When Ca3SeC3 [P-6m2] is calculated with DFT-PBEsol, the strong-absorption onset (α = 10 μm⁻¹) is 1.960 eV, the R at 589 nm is 29.04 %, the refractive index at a wavelength of 589 nm is 3.089, the k at 589 nm is 0.832, the refractive index at a wavelength of 193 nm is 2.129 and the k at 193 nm is 1.655.
When a neutral N vacancy (5-fold site) in Ca5TaN4F2 [Amm2] (36-atom cell, from the pure elements) is calculated with DFT-r2SCAN (remark: doubtful: a missing or small moment may come from starting with too little spin, or none), the defect formation energy is 3.5 eV.
When the (11-20) surface of Ba2AuP [R-3m] (9.3 Å film) is calculated with DFT-PBEsol, the surface energy γ is 0.6 J m⁻².
When monoclinic AlIn4N2As3 [Cm] is calculated with DFT-r2SCAN, the electronic DOS in a window of about ±0.4 eV centered on the Fermi energy is 0.104 states/eV per atom.
When rhombohedral BiSnNi [R-3m] is calculated with HSE12s, the theoretical energy band gap is 0.0 eV.
We ran rVV10 on a sheet of rhombohedral TlCaTeI [R3m] (N = 3 layers) (remark: doubtful) and found that its workfunction is 6.0 eV.
When tetragonal Pd4Mn (110) [I4/m] (4.3 Å slab) is calculated with DFT-r2SCAN (remark: not the ground state), the surface energy γ is 1.9 J m⁻².
We ran DFT-PBEsol on the (100) surface of CuInS2 [Pnma] (6.4 Å film) and found that its surface energy γ is 0.4 J m⁻².
When the (010) surface of Ca2YAu3 [Cmmm] (22.8 Å film) is calculated with DFT-HSE06, the theoretical energy band gap is 0.0 eV.
When the neutral point defect Ba_Na (8-fold site) in cubic Ba6Na16N [Im-3m] (supercell size: 46 atoms) is calculated with r2SCAN+SOC, the electronic DOS in a window of about ±0.4 eV centered on the Fermi energy is 0.760 states/eV per atom.
We ran rVV10 on rhombohedral AlIn3P4 [R-3m] (remark: doubtful: it includes the strain energy of another functional's geometry) and found that its formation energy from the elements is 0.0 eV/atom.
When a sheet of Hf2S3Se [Pm] (2 layers) is calculated with PET-OMat-S+D3(BJ) (machine-learned potential), the cleavage energy is 0.4 J m⁻².
When tetragonal NdSb2O4I [P4/mmm] is calculated with DFT-PBEsol, the maximum spin magnetic moment on a single atom is 2.809 μ_B.
We ran BLYP on orthorhombic AlZnCu2Te4 [Fmm2] and found that its theoretical energy band gap is 0.0 eV.
We ran DFT-HSE06 on tetragonal Pt4BaSi4 (100) [I4/m] (12.7 Å slab) and found that its electronic DOS in a window of about ±0.2 eV centered on the Fermi energy is 0.255 states/eV per atom.
When rhombohedral W5Ta2 [R-3m] is calculated with HISS, the electronic DOS in a window of about ±0.4 eV centered on the Fermi energy is 0.310 states/eV per atom.
We ran DFT-PBEsol on the point defect Ga_Si (next to 2 Si) in orthorhombic Y3Si4 [Cmcm] (substituted fraction x = 1/16) and found that its substitution energy E_sub is 0.5 eV.
We ran SG4 on the neutral point defect Sn_i in orthorhombic Sn4Cu3Au4Ni [Pmmm] (supercell size: 24 atoms) and found that its electronic DOS in a window of about ±0.4 eV centered on the Fermi energy is 0.376 states/eV per atom.
When Ta2SiGe3 [Amm2] is calculated with DFT (LDA), the electronic DOS in a window of about ±0.4 eV centered on the Fermi energy is 0.288 states/eV per atom.
We ran DFT-HSE06 on a (001) film of Ni2Co (around 12 Å thick, {111} surface in the parent cubic setting, substitutional Pt on the outermost Ni sites) and found that its workfunction is 5.1 eV.
When a neutral Eu-on-Pt antisite in EuPtSi [P213] (24-atom cell) is calculated with TASK, the electronic DOS in a window of about ±0.4 eV centered on the Fermi energy is 1.560 states/eV per atom, the spin polarisation of the electronic states near the Fermi level is 84.15 %, the net spin magnetic moment per cell is 63.96 μ_B and the maximum spin magnetic moment on a single atom is 6.759 μ_B.
We ran r2SCAN+D3(BJ) on In3GaAl2N6 [C2] and found that its conduction-band effective mass is 0.16 m₀.
When the neutral point defect Al_As in hexagonal Al3AsSb2 [P63mc] (pure-element reservoirs, 48-atom supercell) is calculated with DFT-r2SCAN, the defect formation energy is 3.3 eV.
We ran DFT-HSE06 on hexagonal MgB2 (10-11) (6.3 Å slab) and found that its electronic DOS in a window of about ±0.2 eV centered on the Fermi energy is 0.283 states/eV per atom.
When the point defect P_Ge in rhombohedral GeSi6C [R3m] (substituted fraction x = 1/4) is calculated with DFT-r2SCAN, the unit cell dimension a is 3.727 Å, the unit-cell parameter c is 36.12 Å, the average bond length at the dopant site (4 nearest neighbors) is 2.064 Å and the ΔV_atom/V_atom is -0.217 %.
When Ni2CuAl4 [R3m] is calculated with DFT-HSE06, the electronic DOS in a window of about ±0.4 eV centered on the Fermi energy is 0.319 states/eV per atom.
We ran DFT-PBEsol on CaNb2Pt2 [Fmmm] and found that its mean atomic volume is 20 Å³/atom.
As measured, Ti5Te4 (I4/m) has a = 10.16, c = 3.772 Å (Ti5Te4 type, tI18). When tetragonal Ti5Te4 [I4/m] is calculated with DFT-r2SCAN, the unit cell dimension a is 10.19 Å and the unit-cell parameter c is 3.762 Å.
When a sheet of TiSn4S5Se5 [Cm] (2 layers) is calculated with DFT (LDA), the cleavage energy is 0.2 J m⁻².
When orthorhombic NbTaK2O6 [Imm2] is calculated with optB88-vdW, the mean atomic volume is 13 Å³/atom.
When the (001) surface of roterbärite (BiPdCuSe3) (20.0 Å slab) is calculated with r2SCAN+D3(BJ)-ATM, the E_vac − E_CBM is 4.5 eV.
When orthorhombic SnAg2S2Se [Cmc21] is calculated with DFT-r2SCAN, the unit cell dimension a is 12.36 Å, the unit-cell edge length b is 7.225 Å, the unit-cell parameter c is 6.868 Å, the D_calc is 5.171 g/cm³, the mean NN distance is 2.466 Å and the average distance between Ag and its 4 nearest neighbours is 2.586 Å.